Calculated properties

r2SCAN-D4//ωB97X-D3(BJ) gives gaseous SiHFBrI (name: bromofluoroiodosilane) an AIE of 9.73 eV.
DFT-PBEsol gives Ta in Im-3m (uniaxial strain εzz, z ⊥ (111), εxx = εyy = εxy = 0) (remark: not checked against measurements; in r2SCAN an instability sets in before the peak) a theoretical strength σth without Poisson contraction (uniaxial strain, first Cauchy stress peak) of 37.5 GPa and an engineering strain at the peak of the tensile stress–strain curve of 42 %.
LC-ωPBE-D3(BJ)/SMD//B3LYP-D4 predicts that the aqueous cleavage of the Ga-N bond of Ga(OH)2(H2O)-NHGa(OH)2(H2O) (a cluster model of GaN) by H2PO4⁻ (3 further explicit waters, etchant at 1 mol/L, a path on which the metal first binds the new group) (remark: this method missed its lab check; includes the metal's uptake of water; the metal may hold too few waters; forms with a further bridge, which can be much lower, were left out) has a Gibbs free energy of the reactant complex relative to the separated reactants at 25 °C of -19.5 kJ/mol, a Gibbs free energy change at 25 °C from the separated reactants to transition state 1 (Ga-O bond-forming step) of 7.2 kJ/mol, a Gibbs free energy of the intermediate (bond intact, new non-water ligand on the metal) relative to the separated reactants at 25 °C of -42.7 kJ/mol, a Gibbs free energy of TS2 (Ga–N bond cleavage) relative to the separated reactants at 25 °C of 21.2 kJ/mol and a G_rel of the product complex (25 °C, reference: infinitely separated reactants) of -42.6 kJ/mol.
r2SCAN on r2SCAN+rVV10 geometries predicts that a surface Hf atom (bonded to 6 O, and to O of the adsorbate; 3.1 Å below the adsorbate-free surface's top heavy atom; one of 2 alike) beside adsorbed atomic O on amorphous HfO2 with a surface OH density of 6.7 nm⁻² (at a coverage of 0.84/nm²) (remark: one small patch, and a learned potential made the glass; a bond of the surface opens) has a Bader effective charge of hafnium in the ground state of 2.64 e, a final-state Bader charge of Hf, including the core-hole charge of 2.78 e and a range (max − min) of Hf 4f7/2 shifts over like atoms in the initial-state approximation of 0.12 eV.